Calculated properties

PbV3O8 (space group #65)
functional: GGA-PBEsol
density: 6.247 g/cm³
mean distance to the nearest neighbour: 1.921 Å
lattice constant a: 6.443 Å
lattice constant b: 6.612 Å
lattice constant c: 6.090 Å
mean distance from the V site to its 6 nearest neighbours: 1.918 Å

Zr2CuSe4 (space group #227), biaxial ε∥ = +0.5%, (110) plane
functional: GGA-PBEsol
density of states within about 0.4 eV of the Fermi level: 0.378 states/eV per atom
energy relative to the unstrained cell: 0.335 meV/atom
mean in-plane stress, positive in tension: 0.511 GPa

Cr2SSe (space group #99)
functional: PBE+D3(BJ)
density of states within about 0.2 eV of the Fermi level: 0.686 states/eV per atom
mean Fermi velocity: 2.478 10⁵ m/s
spin polarisation near the Fermi level: 53.36 %
largest spin moment on one atom: 0.357 μB

Mg2CdZn3O6 (space group #8)
functional: vdW-DF-cx
mean electron effective mass: 0.21 m_e

Sr3SiSe (space group #156), at 2 GPa
functional: PBE+D3(BJ)
mean electron effective mass: 0.30 m_e

CoPd3 (space group #123), at 8 GPa
functional: GGA-PBEsol
density: 11.94 g/cm³
mean distance to the nearest neighbour: 2.578 Å
shortest distance from Pd to its first shell of neighbours: 2.552 Å
longest distance from Pd to its first shell of neighbours: 3.756 Å
change in volume: -4.943 %

Hf2ZrNbO8 (space group #21)
functional: LAK
theoretical band gap: 0.00 eV

HfZrAs2P2 (space group #6), +1.2% [100] uniaxial strain
functional: GGA-PBE
longest distance from As to its first shell of neighbours: 2.961 Å
mean transverse strain: -0.298 %